Calculated properties

| compound | symmetry | theory | result |
|---|---|---|---|
| Ag8Au4Ge | Pm | r2SCAN | nearest neighbours (Ag–Ge) 2.66 Å; nearest neighbours (Au–Ge) 2.68 Å; nearest neighbours (Ag–Ag) 2.76 Å; nearest neighbours (Ag–Au) 2.86 Å; nearest neighbours (Au–Au) 2.86 Å |
| BiPoI | P3m1 | r2SCAN+rVV10 | electron density of states mass 0.22 m_e; effective density of conduction states at 300 K 2.5e+18 per cm³; distance to the next conduction band 0.76 eV; hole mass 0.53 m_e; hole density of states mass 0.99 m_e; effective density of valence states at 300 K 2.5e+19 per cm³ |
| AuSn3P2 | I4/mmm | r2SCAN | states at the Fermi level per eV per atom of its element (Au 5d) 0.072; states at the Fermi level per eV per atom of its element (Sn 5s) 0.12; states at the Fermi level per eV per atom of its element (Sn 5p) 0.31; states at the Fermi level per eV per atom of its element (P 3p) 0.39 |
| RbSeO2Cl | P2_1/m | r2SCAN | energy above hull 10 meV/atom; cohesive energy 3.35 eV/atom; density 3.19 g/cm³ |
| K2PdH6 | Fm-3m | r2SCAN | electrons per atom (filled shells, K 3p) 6.0; band centre from the valence band top (filled shells, K 3p) -11.65 eV; electrons per atom (filled shells, Pd 4d) 9.0; band centre from the valence band top (filled shells, Pd 4d) -2.07 eV; electrons per atom (filled shells, H 1s) 1.3; band centre from the valence band top (filled shells, H 1s) -1.19 eV |
| AcSbBr6 | C2/m | r2SCAN+rVV10 shifted to the HSE06 gap | refractive index at long wavelengths 2.14; electronic permittivity 4.58; refractive index at 589 nm 2.28; birefringence at long wavelengths 0.102; birefringence at 589 nm 0.152; Abbe number 10 |
| La2Pd4ZnSb3 | P-4m2 | r2SCAN | electrons per atom (filled shells, La 5d) 2.2; band centre from the Fermi level (filled shells, La 5d) -2.36 eV; electrons per atom (filled shells, La 4f) 0.2; band centre from the Fermi level (filled shells, La 4f) -1.80 eV; electrons per atom (filled shells, Pd 4d) 9.4; band centre from the Fermi level (filled shells, Pd 4d) -3.44 eV |
| La8CoPt2 | C2/m | r2SCAN | site moments (Co) 0.16 μB |
| C22H30MgN4O12 | P-1 | r2SCAN+rVV10 | electrons per atom (filled shells, N 2p) 3.8; band centre from the valence band top (filled shells, N 2p) -5.76 eV; electrons per atom (filled shells, H 1s) 0.6; band centre from the valence band top (filled shells, H 1s) -5.81 eV; electrons per atom (filled shells, C 2p) 2.6; band centre from the valence band top (filled shells, C 2p) -4.98 eV |
| Na3ReCl7 | Cm | r2SCAN+rVV10 | mean Bader basin volume (Na) 9.7 Å³; mean Bader basin volume (Re) 13.4 Å³; mean Bader basin volume (Cl) 32.8 Å³ |
| NaNpTiO6 | P-31c | r2SCAN | mean Bader charge (Na) 0.91 e; mean Bader charge (Np) 2.91 e; mean Bader charge (Ti) 2.30 e; mean Bader charge (O) -1.02 e |
| Ca2AgGa3Al4 | P-4m2 | r2SCAN | unscreened plasma energy of free electrons 4.23 eV; least unscreened plasma energy over polarisations 1.76 eV; lowest plasmon 13.34 eV; sunlight absorbed by an opaque piece 41 %; daylight through a 10 nm film 15 %; width of hyperbolic range 0.27 eV |
| Am3Si6N11 | P4bm | r2SCAN | electrons per atom (filled shells, Am 6d) 1.3; band centre from the valence band top (filled shells, Am 6d) -3.45 eV; electrons per atom (filled shells, Am 5f) 6.3; band centre from the valence band top (filled shells, Am 5f) -0.76 eV; electrons per atom (filled shells, Si 3p) 1.1; band centre from the valence band top (filled shells, Si 3p) -5.60 eV |
| DyCuS2 | Pnma | r2SCAN | bulk over shear modulus 2.43; longitudinal sound speed 4.58 km/s; transverse sound speed 2.36 km/s; mean sound speed 2.64 km/s; Debye temperature 287 K; minimum lattice thermal conductivity 0.69 W/(m K) |
| Pt6Zn2B | Fm-3m | r2SCAN | nearest neighbours (Pt–B) 2.06 Å; nearest neighbours (Pt–Zn) 2.84 Å |
| ScCo2Si4 | Pnma | r2SCAN | mean Bader charge (Sc) 1.52 e; mean Bader charge (Co) -1.08 e; mean Bader charge (Si) 0.16 e |